Computed values

Task: estimate the DD-PBE0 result for N on O's site in amorphous InGaZnO4 of low density (4.75 g/cm³) (at an O site originally bonded to Ga at 1.80 Å, Zn at 1.91 Å, Zn at 2.10 Å, Fermi level at the conduction band minimum, against ½N2 and ½O2) (remark: a learned potential made the glass; not checked against measurements, and a related check on crystals missed; a single hole may be bound too weakly; one site in one model).
Answer: formation energy (charge 0) 4.48 eV

Task: estimate the rev-vdW-DF2 result for Si2 adsorbed on Ru(10-15) (remark: this method missed its lab check; an adsorbate's atoms are at most weakly bonded to each other).
Answer: formation energy (against SiH4(g) and H2(g)) -4.37 eV

Q: What does HSE give for interstitial O in amorphous In-Ga-O with an In/Ga atomic ratio of 1/2 (at a site where it rests at charge 0 as a peroxide ion, with O bonded to Ga at 1.95 Å, In at 2.31 Å, In at 2.54 Å, and O bonded to In at 2.19 Å, In at 2.22 Å, In at 2.49 Å, Fermi level at the conduction band minimum, against ½O2) (remark: a learned potential made the glass; not checked against measurements, and a related check on crystals missed; a single hole may be bound too weakly; one site in one model)?
A: The formation energy (charge -1) is -0.40 eV.

Q: What does r2SCAN+rVV10//rev-vdW-DF2 give for CH2CNC* on Al-terminated RuAl(100) (remark: the same calculation in rev-vdW-DF2 missed its lab check)?
A: The formation energy (against CH4(g), NH3(g) and H2(g)) is 6.09 eV.

Q: What does r²SCAN give for H_O (one H on an O site) in amorphous Ga2O3 (mean over sites, Fermi level at the conduction band minimum, against ½O2 and ½H2) (remark: a learned potential made the glass; not checked against measurements)?
A: The formation energy (charge +1) is 4.13 eV and the formation energy (charge -1) is 4.71 eV.

Q: What does HSE give for an O2 molecule at an interstitial site in amorphous InGaZnO with an In:Ga:Zn ratio of 2:1:1 (at a site beside a void where it rests at charge 0 as a triplet O2 molecule, with O bonded to In at 2.54 Å, In at 2.57 Å, and O bonded to no metal, Fermi level at the conduction band minimum, against O2 gas) (remark: a learned potential made the glass; not checked against measurements, and a related check on crystals missed; without dispersion; one site in one model; includes a lasting rearrangement of the glass)?
A: The formation energy (charge -2) is 0.09 eV.

Task: estimate the DD-PBE0 result for the Cl dopant at the O site of amorphous In-Zn-O with cation ratio In:Zn = 1:2 (at an O site originally bonded to Zn at 2.02 Å, In at 2.09 Å, In at 2.13 Å, Zn at 2.22 Å, Fermi level at the conduction band minimum, against ½Cl2 and ½O2) (remark: a learned potential made the glass; not checked against measurements; one site in one model; may include the glass's own relaxation).
Answer: formation energy (charge +1) 1.89 eV

Task: estimate the r2SCAN+rVV10//rev-vdW-DF2 result for Co(CH3CH(CH2)NC(CH3)NCH(CH3)CH3) adsorbed on Co/Si-terminated CoSi(100) (remark: the same calculation in rev-vdW-DF2 missed its lab check; the energy of spin polarization is rev-vdW-DF2's; the slab's lower magnetic state isn't used).
Answer: formation energy (against Co(s), CH4(g), NH3(g) and H2(g)) 6.60 eV

Q: What does RPBE//rev-vdW-DF2 give for CH2C adsorbed on Al/Sc-terminated Al3Sc(111) (remark: the same calculation in rev-vdW-DF2 missed its lab check)?
A: The formation energy (against CH4(g) and H2(g)) is 2.95 eV.

Q: What does rev-vdW-DF2 give for chain-C6 adsorbed on Mo(110) (chain-C6: a chain of bare carbon atoms) (remark: this method missed its lab check)?
A: The formation energy (against CH4(g) and H2(g)) is 6.62 eV.

Q: What does optB86b-vdW on r2SCAN geometries give for a neutral missing C atom in cubic CZr (No. 225) (remark: not checked against measurements)?
A: The formation energy (against diamond) is 1.19 eV.

Q: What does optB88-vdW//rev-vdW-DF2 give for CH3CCHCCH/NiSi(111) with mixed Ni/Si termination (remark: the same calculation in rev-vdW-DF2 missed its lab check)?
A: The formation energy (against CH4(g) and H2(g)) is 4.41 eV.

Task: estimate the rev-vdW-DF2 result for the Al(CH3CH(CH2)CH3)F fragment adsorbed on the (110) surface of IrAl terminated by both aluminum and iridium (remark: this method missed its lab check).
Answer: formation energy (against Al(s), CH4(g), HF(g) and H2(g)) -0.97 eV

Q: What does HISS give for interstitial H near the interface of HfO2 on In-terminated InP(001) (0.1 Å into the amorphous HfO2 from interface 2, the lower cation-terminated (001) face of InP against HfO2, bonded to 1 O at charge +1, bonded to 1 O at charge -1, Fermi level at the VBM of InP, against H2 molecules) (remark: one site in one model; includes a wider rearrangement of the stack; the H stays a proton, with its electrons on the stack's own atoms; not checked against measurements)?
A: The formation energy (charge -1) is 1.65 eV.

Q: What does rev-vdW-DF2 give for Ta(HBr)N adsorbed on the N-terminated (10-11) surface of ε-TaN (remark: this method missed its lab check)?
A: The formation energy (against Ta(s), HBr(g), NH3(g) and H2(g)) is -1.03 eV.

Q: What does DD-PBE0 give for amorphous indium gallium zinc oxide (In:Ga:Zn = 3:1:1 in atomic ratio) with interstitial oxygen (at a site where it rests at charge 0 as a peroxide ion, with O bonded to Ga at 1.97 Å, In at 2.19 Å, and O bonded to Zn at 2.01 Å, In at 2.20 Å, Fermi level at the conduction band minimum, against ½O2) (remark: a learned potential made the glass; not checked against measurements, and a related check on crystals missed; one site in one model)?
A: The formation energy (charge 0) is 0.88 eV and the formation energy (charge -2) is -0.54 eV.